DFT results

When BaSr3Pd4Ag2 in C2 is calculated with PET-OMAD-S (machine-learned potential), the E_f is -0.5 eV per atom.

When WIrRh2 in Cmcm is calculated with RPA@r2SCAN, the E_f is -0.3 eV per atom.

When Cu3Te2 in P4mm is calculated with PBEsol, the E_f is 0.0 eV per atom.

When BaMgC4 in Cmmm is calculated with PET-MAD-S 1.6 (machine-learned potential), the E_f is 0.2 eV per atom.

When CuSbSn in F-43m is calculated with PET-OMAD-S (machine-learned potential), the E_f is 0.0 eV per atom.

When BaCaLi2Zn2 in P-3m1 is calculated with r2SCAN+SOC, the E_f is -0.1 eV per atom.

We ran r2SCAN+D3(BJ) on Sc3YO6 in R-3 and found that its E_f is -3.8 eV per atom.

When Ge4As3P in I4mm is calculated with PBEsol, the E_f is 0.0 eV per atom.

When Ta2NbSi2C5 in P3m1 is calculated with r2SCAN, the E_f is -0.1 eV per atom.

When KN3 (I4/mcm) is measured, the formation enthalpy is -0.33 kcal/mol. When potassium azide (KN3) in P4/mmm is calculated with PET-MAD-S 1.6 (machine-learned potential), the E_f is -0.2 eV per atom.

When In3Al3As2Sb4 in P3m1 is calculated with r2SCAN+SOC, the E_f is -0.3 eV per atom.

We ran PBEsol on In3Al2P4Sb in Imm2 and found that its E_f is -0.3 eV per atom.

We ran r2SCAN+rVV10 on MoPt6Zn in P4/mmm and found that its E_f is -0.4 eV per atom.

We ran HSE06 on Ti2NbAl3 in P-3m1 (remark: doubtful: it includes the strain energy of another functional's geometry) and found that its E_f is -0.3 eV per atom.

We ran mBEEF on Ba4Se3Te in I4/mmm (remark: doubtful: it includes the strain energy of another functional's geometry) and found that its E_f is -2.2 eV per atom.

We ran LDA on Mg5Se2Te3 in R3m and found that its E_f is -1.0 eV per atom.

We ran HSE06 on Ge3Si in R-3m (remark: doubtful: it includes the strain energy of another functional's geometry) and found that its E_f is 0.0 eV per atom.

We ran rVV10 on Zr3S3Se2Te in P3m1 and found that its E_f is -1.4 eV per atom.

We ran PBEsol on LaAgTe2 in P-421m and found that its E_f is -0.9 eV per atom.

We ran r2SCAN+rVV10 on Cu3In2AlO6 in C2/m (remark: doubtful: it includes the strain energy of another functional's geometry) and found that its E_f is -1.7 eV per atom.

When Cs2BaPtO4 in I-4m2 is calculated with r2SCAN+D3(BJ)-ATM, the E_f is -1.5 eV per atom.

We ran N12 on Tl2PbI4 in C2/m and found that its E_f is -0.6 eV per atom.

When YPt4Ag in F-43m is calculated with PBEsol, the E_f is -0.7 eV per atom.

We ran HSE06 on GaBNP in Pmc21 (remark: doubtful: it includes the strain energy of another functional's geometry) and found that its E_f is -0.3 eV per atom.